Computed values

Within optB88-vdW//r²SCAN+rVV10, the reaction EtSH → C2H5S* + H* (by C-H scission; EtSH = ethanethiol) on clean Ru(0001) (1.01 nm² of surface per supercell) (remark: not checked against measurements) is found to have a reaction energy (from the separated reactants to the adsorbed products, with the surface annealed) of -1.72 eV.
Within RPBE//rev-vdW-DF2, the reaction cyclo[CH(SiI)CHCHCHCH]* → cyclo[CH(Si)CHCHCHCH]* + I* on Si-terminated MnP-type RhSi(011) (axes b < a < c) (remark: not checked against measurements) is found to have a reaction energy (each species adsorbed separately) of 0.19 eV.